Formula & Symmetry & System & Theory & Result & lab value \\
\hline
monoclinic Fe$_2$HfBr$_{10}$ & #12 & - & r2SCAN+rVV10 & volume 29 Å³ per atom & - \\
monoclinic Mn$_2$As$_2$O$_7$ & #12 & double counting: following, kelvin: 600 & PBEsol+DMFT at 600 K & magnetic ions' share of the states at the poorer edge of the gap by DMFT, taken as 0 if there is no gap or a wide band sets it 0.0 %; mean lasting moment of the Mn atoms by DMFT 4.9 μB & - \\
rhombohedral MgMn$_2$Ti$_3$O$_8$ & #166 & - & DFT-r2SCAN & density 4.34 g/cm³; energy above competing phases 23 meV/atom; cohesive energy 6.07 eV/atom & - \\
rhombohedral PbCO$_3$ & #167 & - & PBE0 & energy of formation -1.4 eV per atom & PbCO3 (orthorhombic, Pnma): formation enthalpy = -699.1 kJ/mol (298 K) \\
K2BeSiS4 & C2 & - & DFT-HSE06 & calculated band gap 4.3 eV & - \\
brannerite-type MgV$_2$O$_6$ & - & - & DFT-r2SCAN & shear modulus 39 GPa; Young's modulus 96 GPa & - \\
orthorhombic CaBi$_2$ & #63 & - & r2SCAN+rVV10 & energy of formation -0.6 eV per atom & - \\
orthorhombic Sr$_3$BrCl$_2$F$_3$ & #59 & - & DFT-PBE & volume 21 Å³ per atom & - \\